Within r²SCAN+rVV10, Mo$_3$Sb$_4$AsTe$_2$ in I4/mmm is found to have a density of 8.56 g/cm³, an energy above competing phases of 23 meV/atom and a cohesive energy of 3.89 eV/atom.
Ni$_4$Si$_3$P in Pm was studied in DFT (r2SCAN), where its formation energy equals -0.46 eV/atom.
Ga3AlN4 in P-43m (temperature: 300, mass of: Al, mass: 69.7) was studied in Boltzmann equation in r²SCAN, with Al's mass set to 69.7, where its mean lattice thermal conductivity at 300 K by the Boltzmann equation in r2SCAN, with one element's mass changed equals 188.96 W/(m K), its lattice thermal conductivity in its best direction at 300 K by the Boltzmann equation in r2SCAN, with one element's mass changed equals 188.96 W/(m K), its lattice thermal conductivity in its worst direction at 300 K by the Boltzmann equation in r2SCAN, with one element's mass changed equals 188.96 W/(m K), its ratio of the best direction's lattice thermal conductivity to the worst's at 300 K by the Boltzmann equation in r2SCAN, with one element's mass changed equals 1.00, its mean lattice thermal conductivity with one isotope of each element at 300 K by the Boltzmann equation in r2SCAN, with one element's mass changed equals 245.56 W/(m K) and its mean width of the phonons, as a share of their frequency, at 300 K by the Boltzmann equation in r2SCAN, with one element's mass changed equals 0.17 %.
Within a thermal average over PBEsol's bands (fitted to HSE06's), B2AsP in Pmn21 is found to have an electrons' conductivity mass on HSE06's bands of 0.305 mₑ.
Within hybrid DFT (HSE06), Rb$_3$Ag$_2$GaS$_4$ in Pna2$_1$ is found to have a calculated least direct gap of 3.07 eV.
Within DFT (r2SCAN), Y$_8$Pt$_8$O$_{27}$ in Cm is found to have a bulk modulus of 202 GPa.
Within r²SCAN+rVV10, Y$_3$Ag$_3$Sb$_4$ in I$\bar{4}$3d is found to have a volume of 24.1 Å³/atom.
Within DFT (r2SCAN), TiW$_2$Tc in Pmma is found to have a formation energy of -0.27 eV/atom.